Q: What does HSE06 give for LaCo2Ga2 (I4/mmm, #139)?
A: The compression modulus is 95 GPa.

Task: estimate the PBEsol result for SrPbCl4 (R-3m, #166) (1/1 superlattice).
Answer: compression modulus 41 GPa

Task: estimate the PBEsol result for Lu2Ti2O7 (C2/m, #12).
Answer: compression modulus 135 GPa

Task: estimate the HSE06 result for HfTi2Sn (Pmmm, #47).
Answer: compression modulus 119 GPa

Task: estimate the MACE-MPA-0 (machine-learned potential) result for In3PAs2 (I4/mmm, #139).
Answer: compression modulus 68 GPa

Task: estimate the PBEsol result for Pt2PdGa (Fmmm, #69).
Answer: compression modulus 223 GPa

Task: estimate the MACE-MPA-0 (machine-learned potential) result for ZnHg4S4Te (I-4, #82).
Answer: compression modulus 42 GPa

Task: estimate the PET-OMAD-S (machine-learned potential) result for ZrTi2N3 (P-6m2).
Answer: compression modulus 243 GPa

Task: estimate the PBEsol result for Rb2PoBr6 (I4/m, #87).
Answer: compression modulus 11 GPa

Task: estimate the PET-MAD-S 1.6 (machine-learned potential) result for Sr5SeS3Te (Cm, #8).
Answer: compression modulus 46 GPa

Q: What does PBEsol+U give for Cu6S2Se (I4/mmm, #139)?
A: The compression modulus is 102 GPa.

Q: What does SOGGA11 give for SrSn5 (P6/mmm, #191)?
A: The compression modulus is 39 GPa.

Q: What does r2SCAN give for La2Ti2O7 (C2/m)?
A: The compression modulus is 92 GPa.

Task: estimate the SevenNet-l3i5 (machine-learned potential) result for WPt2Ni (I4/mmm).
Answer: compression modulus 268 GPa

Task: estimate the PET-OMAD-S (machine-learned potential) result for CaYAsS (R3m, #160).
Answer: compression modulus 66 GPa

Q: What does r2SCAN give for SrPtAgGe2 (I-4m2, #119)?
A: The compression modulus is 84 GPa.

Task: estimate the PBEsol result for Mg2ZrS2O2 (Cm, #8).
Answer: compression modulus 86 GPa

Task: estimate the PET-OMAD-S (machine-learned potential) result for B2Al4Sb5As (P3m1, #156).
Answer: compression modulus 63 GPa

Task: estimate the PBEsol result for W3V2C5 (P-6m2, #187).
Answer: compression modulus 360 GPa

Q: What does PBEsol give for LaYS2 (R3m, #160)?
A: The compression modulus is 90 GPa.

Task: estimate the MACE-MPA-0 (machine-learned potential) result for La2AgSi (Pmmm) (remark: doubtful: it relaxed to a cell whose proportions differ from the given one's by over 8%).
Answer: compression modulus 51 GPa

Q: What does r2SCAN give for CsCl-type CsI (Pm-3m) (at 2 GPa)?
A: The compression modulus is 22 GPa.
Experiment gives CsI (Pm-3m) at ambient pressure a bulk modulus of 12.5 GPa (isothermal, piston-cylinder compression).

Task: estimate the PET-OMat-S (machine-learned potential) result for Ir2Cu2Ag (C2/m).
Answer: compression modulus 178 GPa

Task: estimate the PET-OMat-S (machine-learned potential) result for Mg5Hg2S6Se (Imm2, #44).
Answer: compression modulus 51 GPa

Task: estimate the PBEsol result for Zr2HfGeO8 (I-4, #82).
Answer: compression modulus 219 GPa

Q: What does optB88-vdW give for SrLiBi (P63/mmc)?
A: The compression modulus is 32 GPa.

Task: estimate the PBEsol result for TiRu2IrAl2 (Cmmm, #65).
Answer: compression modulus 235 GPa

Q: What does PET-OMAD-S (machine-learned potential) give for Zr5TaSi4 (P4/m, #83)?
A: The compression modulus is 131 GPa.

Task: estimate the PBEsol result for Al2Ga2SbAs3 (Pmm2).
Answer: compression modulus 65 GPa

Q: What does PBEsol give for ordered Ta0.2Nb0.8 (I4/mmm, #139)?
A: The compression modulus is 187 GPa.

Task: estimate the PBEsol result for GaAlB2N4 (Amm2, #38).
Answer: compression modulus 266 GPa

Q: What does MACE-MPA-0 (machine-learned potential) give for YLiO2 (P63/mmc, #194)?
A: The compression modulus is 92 GPa.